Compound; Symmetry; Case; Theory; Remark; Result
non-crystalline In-Ga oxide of metal composition In:Ga = 1:2; -; "Ga atom (bonded to 4 O; 3.89 Å from the defect) at interstitial H (charge +1; as a hydroxyl; nearest metals Ga at 2.3 Å, In at 2.6 Å, In at 2.6 Å, Ga at 2.7 Å and Ga at 2.7 Å)"; LAK on r²SCAN geometries; "such values missed their lab check; a learned potential made the glass"; ⁷¹Ga quadrupole coupling constant (C_Q) 17.6 MHz
monoclinic HfO2; P21/c; C on O's site next to Ta on Hf's site, charge +2, spin 1/2, on the O site with 3 Hf at a mean 2.08 Å, about C1 symmetry, nucleus: Hf with 7 O at 2.04 to 2.30 Å, 3.07 Å from the atom with the most spin; hybrid DFT (HSE06); "hardly checked against measurements for such a metal; the isotropic part lacks core polarization"; "isotropic component of the ¹⁷⁷Hf hyperfine tensor 13.6 MHz; ¹⁷⁷Hf anisotropic hyperfine parameter b (A∥ = a + 2b) 0.97 MHz"
zircon-type hafnium(IV) silicate; -; F_O-Y_Hf complex, charge -1, spin 1/2, about Cs symmetry, nucleus: O with 1 Si at 1.63 Å and 2 Hf at 2.10 to 2.16 Å, 1.63 Å from the atom with the most spin; hybrid DFT (HSE06); this charge is never the stable one; "smallest-magnitude principal value of the ¹⁷O hyperfine tensor -85.8 MHz; oxygen-17 hyperfine interaction tensor eigenvalue with the middle absolute value -87.0 MHz; largest-magnitude principal value of the ¹⁷O hyperfine tensor -117 MHz; A_iso^core(¹⁷O) 6.06 MHz"
anatase titanium(IV) oxide; -; Mn_Ti defect, charge +1, spin 2, about Cs symmetry, nucleus: O with 3 Ti at 1.92 to 2.00 Å, 4.27 Å from the atom with the most spin, mean of 2 alike; DD-PBE0 on HSE06 geometries; "a lower, rearranged state exists; a state with opposed spins is lower; the ground state is unsure"; "¹⁷O isotropic hyperfine coupling constant -1.91 MHz; axial component of the ¹⁷O hyperfine tensor, (A∥ − A_iso)/2 -1.84 MHz; ¹⁷O quadrupole coupling constant -1.09 MHz; local spin population from Voronoi analysis 0.041 electrons"
alpha-cristobalite SiO2 (101) surface carrying 4.9 × 10¹⁴ single silanols/cm²; -; "band of the bend of OH bonded to Si (mixed with the Si-O stretch of OH bonded to Si; motion of the slab's own bonds; the 3rd highest in wavenumber of 4 such; one mode per cell) at the reacting site after the step O-Ru(C5H5)* + HCOOH → O-Ru(O2CH)* + CpH (earlier: RuCp2 binds at O-H and loses Cp as CpH), 1.6 nm² cell"; r²SCAN+rVV10; "not checked against measurements; the product may have lower forms"; infrared intensity per cell for polarization perpendicular to the surface 63 km/mol
V_As defect in the vicinity of the interface between Al2O3 and the In-terminated (001) surface of InAs; -; 2.0 Å into the InAs from interface 1, the upper cation-terminated (001) face of InAs against Al2O3, at a site bonded to 4 In; hybrid DFT (HSE06); "one site in one model; one charge is only metastable; includes a wider rearrangement of the stack; the defect moves or rebonds away from this site; this method missed its lab check; includes rebonding"; "Franck–Condon (vertical) charge transition level, -2 → -1, above the InAs valence band edge 0.81 eV; ionic relaxation energy in charge state -1 after a vertical transition from charge state -2 1.06 eV; ΔQ between the relaxed geometries of charge states -1 and -2 36.4 amu^½ Å"
the reaction SiH3Cl* → SiH2Cl* + H* on Si-terminated CoSi2(111) precovered with 1.8 PF3 per nm²; -; 1.12 nm² cell; RPBE//rev-vdW-DF2; not checked against measurements; reaction energy with each species adsorbed separately -0.65 eV
inward migration of N at the (0001) surface of ferromagnetic Co; -; the most weakly bound atom of an adsorbed layer of 10.5 N atoms/nm² (5 per cell), with the others left on the surface, from its most stable site up to 2.15 Å deep to that 2.15 to 4.3 Å deep; r²SCAN+rVV10 + harmonic transition-state theory on rescaled rev-vdW-DF2 geometries and vibrations; "not checked against measurements; metastable, as a structure with another adatom moved lies lower"; "lg(k/s⁻¹) at 200 °C -4.4; lg(k/s⁻¹) at 300 °C -1.4; lg(k/s⁻¹) at 400 °C 0.8"
gaseous NbCl5(thf); -; name: pentachloro(tetrahydrofuran)niobium; binary-encounter-Bethe (BEB) theory on G0W0 levels//ωB97X-D3(BJ); not checked against measurements; "peak total electron-impact ionisation cross-section 34.5 Å²; electron energy at the ionization cross section maximum 72 eV"
ceria (ceric oxide); -; Sc_Ce defect, net spin 2 μB at charge +1 and 1 μB at charge 0; DD-r²SCAN; "the same atoms are lower as another defect; the carrier changes its orbital on the way; from an extrapolated curve; such barriers missed their lab check, and real ones can be far lower"; "classical thermal barrier for electron capture from the 1D configuration-coordinate model, starting charge state +1 0.41 eV; nonradiative electron capture barrier in the Marcus approximation, charge state +1 before capture 0.59 eV; classical hole-capture energy barrier from the crossing of the configuration-coordinate curves, initial charge 0 0.00 eV; Marcus barrier for hole capture in charge state 0 0.02 eV"
otherwise clean Ge(001) surface in its 2×1 reconstruction under −1.5% in-plane strain; -; "reaction SiH2Cl* → SiHCl* + H* (decomposition of an adsorbed fragment; the group's H moves to a surface Ge atom that is three or more bonds from its site, and its Si atom bonds to a surface Ge atom that is two bonds from its site) at the two atoms of one dimer (Ge-SiH2Cl and Ge-Cl), 2.48 nm² cell"; r²SCAN+rVV10; "other bonds change too; the reference surface relaxed to a lower form; the surface rearranged as it relaxed"; E_ZPE(TS) − E_ZPE(initial state) -0.06 eV
AlN (aluminium nitride); -; Se_N defect, charge 0, spin 1/2, about Cs symmetry, nucleus: Al with 3 N at 1.88 to 1.89 Å, 1 Se at 2.36 Å and 2 Al at 2.62 to 2.64 Å, with the most spin; PBEsol on HSE06 geometries; the isotropic part lacks core polarization; "²⁷Al isotropic hyperfine coupling constant 227 MHz; axial part b of the aluminum-27 hyperfine interaction (A∥ = A_iso + 2b) 24.1 MHz"
Ru(CH2CHCHCH2)(PhEt) adsorbed on Ru(0001); -; PhEt: ethylbenzene; rev-vdW-DF2; "this method missed its lab check on binding energies; a bond is so stretched that an adsorbate may be little more than its pieces"; "harmonic free energy of adsorption at 10 Pa and 300 °C -1.96 eV; harmonic free energy of adsorption at 10 Pa and 400 °C -1.68 eV"
Cu substituting for Si at the coincidence interface of Si-terminated NiSi2(111) with Ti-terminated TiN(111); -; one solute atom per 0.88 nm², matched at 7:12 surface cells, rotated by 10.9°, TiN strained by -2.8% and -2.8%; DFT (r2SCAN); "not checked against measurements; an idealized interface, with no sites tried inside the TiN; the conductor would break within itself first"; fracture-surface segregation energy of a substitutional solute relative to bulk NiSi2, solute on the NiSi2 side (negative if bound) 0.60 eV
hydrogen interstitial defect in amorphous In-Sn-Zn oxide of metal composition In:Sn:Zn = 1:1:1; -; charge -1, with H bonded to In at 1.77 Å, Sn at 1.89 Å, and 2.38 Å from the nearest O; DFT (r2SCAN); "a learned potential made the glass; this method's wavenumbers just missed their lab check"; "highest harmonic vibrational frequency of H 1835 1/cm; Bader charge of H -0.43 e"
Ir interstitial in a-MgAl2O4; -; charge +1, Fermi level at mid-gap, mean over cells' lowest sites; DFT (r2SCAN); "not checked against measurements; a learned potential made the glass"; "heat of solution relative to bulk Ir 4.12 eV; solution energy (atomic Ir reference) -2.98 eV"
the aqueous cleavage of the Si-F bond of Si(SiH3)3-F (a cluster model of silicon after a halogen's etch) by water; -; 4 further explicit waters, in pure water, associative path; ωB97M-V/SMD//B3LYP-D4; this method missed its lab check; "relative electronic energy of the pre-reactive complex (separated reactants set to zero) -36.6 kJ mol⁻¹; electronic energy of the first intermediate (adduct) relative to the separated reactants -20.1 kJ mol⁻¹; electronic energy change from the isolated reactants to transition state 2 (hydrogen transfer) 15.3 kJ mol⁻¹; E_el(INT2, adduct) − E_el(separated reactants) 12.5 kJ mol⁻¹; ΔE_elec of TS3 relative to the reactant asymptote, Si-F bond rupture and 3 H transfers 15.5 kJ mol⁻¹; electronic energy of the product complex relative to the isolated reactants -18.2 kJ mol⁻¹"
non-crystalline Ga-Zn oxide of metal composition Ga:Zn = 1:2; -; "Zn atom (with a share of the trapped electrons; neighbours O at 1.88 and 1.99 Å; nearest metal Zn at 2.40 Å; 1.77 Å from the defect) at an O vacancy holding one H (charge -1; as H on metal; the missing O was bonded to 1 Ga and 3 Zn; nearest metals Zn at 1.8 Å, Zn at 1.9 Å, Zn at 1.9 Å, Ga at 2.3 Å and Zn at 3.2 Å)"; LAK on r²SCAN geometries; "such values missed their lab check; a learned potential made the glass; metals trap two of the electrons, and in HSE06 such forms are almost never as stable as charge +1"; "⁶⁷Zn NMR quadrupolar coupling parameter C_Q 40.0 MHz; η (EFG) 0.35"
BaTiO3-based perovskite alloy with 1 La on the Ba sublattice and 1 Al on the Ti sublattice per 8 formula units; -; one quasi-random cell, stress-free, space group R3m, pseudocubic axes a ≤ b ≤ c; DFT (PBEsol); "the same calculation in r2SCAN+rVV10 missed its lab check; the cell is polar, so this may be a frozen ferroelectric's response"; "frequency of the soft mode polarized along a 79 1/cm; soft-mode wavenumber along b 79 1/cm; soft-mode frequency along the c axis 79 1/cm; fractional soft-mode contribution to ε_ion along a 0.18; soft-mode dielectric strength normalised to the sum over all polar phonons (E ∥ b) 0.18; soft-mode share of the c-axis lattice permittivity 0.18"
elementary step Ti(CH3)Cl3* + * → Ti(CH2)Cl3* + H* on Al3Ti(110) with Al termination; -; -; harmonic transition-state theory on optB88-vdW//rev-vdW-DF2; the same calculation in rev-vdW-DF2 missed its lab check on barriers; "log10 k_f(200 °C) in s⁻¹ 0.6; log10 k_f(300 °C) in s⁻¹ 2.8; log10 k_f(400 °C) in s⁻¹ 4.3; lg(k_rev/s⁻¹) at 300 °C, site-normalised, unit coverages 5.7; log10 of the reactive sticking coefficient at 300 °C 0.0"
non-crystalline In-Ga oxide of metal composition In:Ga = 1:5; -; "O atom (neighbours Ga at 1.87 Å (which has 4 O), Ga at 1.93 Å (4 O), Ga at 2.01 Å (4 O); 1.69 Å from the defect) at an O vacancy (charge +2; the missing O was bonded to 3 Ga; nearest metals Ga at 1.7 Å, Ga at 2.1 Å, Ga at 2.2 Å, Ga at 2.4 Å and Ga at 3.2 Å)"; r²SCAN with half a core hole; "such values missed their lab check; a learned potential made the glass"; "defect-induced shift of the same atom's O K-edge onset 0.07 eV; shift of the intensity-weighted mean energy of the O K-edge absorption vs. the same atom with the defect absent -0.70 eV"
11.2 HCl nm⁻² on initially bare 4H-SiC(11-20); -; removal of one surface atom as SiCl3(g), 1.07 nm² cell; r²SCAN+rVV10; "not checked against measurements; a rebuilt layer, which a real surface needn't reach; an upper bound"; removal energy at the easiest site found, with any ligands taken from the surface 3.80 eV
clean Al(111); -; "Cl atom (bonded to Ta; Cl-Ta 2.37 Å) of intact adsorbed TaCl5, coverage 0.91 per nm²"; PBEsol ΔSCF on r²SCAN+rVV10 geometries; "its lab check passed, but had no case like this; a charge-transfer final state, so the main line may lie higher"; Cl 2p3/2 binding energy (referenced to the Fermi level, calibrated to one measured line) 197.56 eV
amorphous In-Zn oxide (In:Zn = 5:1); -; "Zn atom (neighbours O at 1.96, 2.03, 2.12 and 2.34 Å; H at 1.72 Å; nearest metal Zn at 2.85 Å; 1.72 Å from the defect) at an O vacancy holding two H (charge 0; as two H on metals; the missing O was bonded to 2 In and 1 Zn; nearest metals Zn at 1.9 Å, In at 2.2 Å, In at 2.4 Å, Zn at 3.2 Å and In at 3.4 Å)"; DFT (r2SCAN); "not checked against measurements; a learned potential made the glass; the structure isn't a minimum in HSE06; with the core hole its sign may differ"; "Zn 1s binding energy shift in the initial-state approximation, relative to the Zn mean in the pristine film 0.77 eV; Zn 1s binding energy shift in the initial-state approximation, relative to the same atom without the defect 0.93 eV"
2H-MoS2 (P63/mmc) with Se on 6.25% of the S sites (2.3×10²¹ cm⁻³); -; bulk layered crystal, periodic array of neutral dopants, at the undoped r2SCAN+rVV10 lattice, no spin-orbit coupling; HSE06 on r²SCAN+rVV10 geometries; not checked against measurements; "energy of the K conduction valley above the CBM, undoped host 0.002 eV; change upon doping in the energy offset of the K conduction valley from the CBM 0.068 eV"
interstitial H near the interface of HfSiO4 on Si(001); -; 0.6 Å into the Si from interface 1, the upper (001) face of Si against HfSiO4, bonded to 1 O at charge +1, bonded to 2 Hf at charge -1; HISS; "one site in one model; a metastable level in HSE06; its depth differs with its charge; the same calculation in HSE06 missed its lab check"; E_t − E_v (0/-1), Si 0.46 eV
ZrCl4 adsorbed on bare amorphous Al2O3; -; coverage 0.90 per nm², reacted: split into ZrCl3 (on Al and O) and Cl (on Al), 1 Zr-Cl bond opened; RPBE-D3//r²SCAN+rVV10; "not checked against measurements; one small patch, and a learned potential made the glass; other products may be lower"; reactive adsorption energy relative to the gas-phase molecule (negative = exothermic) -2.66 eV
In_Hf point defect close to the interface of amorphous HfO2 on amorphous In2O3; -; 0.4 Å into the amorphous HfO2 from interface 1, at a site bonded to 6 O; hybrid DFT (HSE06); "one site in one model; involves a charge at which the stack's own anions bond to each other; not converged with the cell's size; this method missed its lab check"; "+1/-1 CTL referenced to the VBM of amorphous In2O3 1.52 eV; trap level (+1/-1) below E_C of a-In2O3 0.52 eV; +1/-1 CTL referenced to the VBM of amorphous HfO2 1.81 eV; trap level (+1/-1) below E_C of a-HfO2 3.74 eV"
a free-standing (100) film of 6 cation layers cut from polar orthorhombic (Pca21) ZrO2; -; polar axis c, 1×2 cell, bare, doped with 1 Ba for Zr and 1 O vacancy per 51 Å² cell, dopants in the second cation layer; r²SCAN+rVV10; "not checked against measurements; includes a lasting rearrangement of the host; the k-mesh can miss a band edge"; "ionization energy (IE) on the side nearer the dopant atoms 7.59 eV; ionization energy at the surface far from the dopants 7.58 eV; χ (dopant-side surface) 3.57 eV; electron affinity χ on the far side of the film 3.56 eV; calculated band gap E_g (counting any surface states) 4.02 eV"
rhombohedral lanthanum aluminium oxide; -; Co_Al defect, net spin 2 μB at charge 0 and 3 μB at charge -1, in a metastable form at charge 0; r²SCAN + one-dimensional multiphonon theory with HSE06 coupling; "a lower electronic state was found; other routes probably dominate; such values missed their lab check badly, and real capture can be far faster"; direct multiphonon hole capture cross-section at 300 K, charge state -1 1.7e-16 cm²
the aqueous equilibrium [Ce(H2O)9]⁴⁺ + Br⁻ ⇌ [CeBr(H2O)8]³⁺ + H2O; -; -; ωB97M-V/C-PCM//B3LYP-D4 with no outer waters; the same calculation in ωB97M-V/SMD missed its lab check; lg K for complex formation at 25 °C 13.7
gaseous SnMeF2; -; name: difluoro(methyl)tin; binary-encounter-Bethe (BEB) theory on G0W0 levels//ωB97X-D3(BJ); not checked against measurements; "total EI cross section (70 eV) 8.80 Å²; total EI cross section (100 eV) 8.85 Å²; total EI cross section (200 eV) 7.42 Å²; total EI cross section (500 eV) 4.56 Å²; total EI cross section (1000 eV) 2.82 Å²"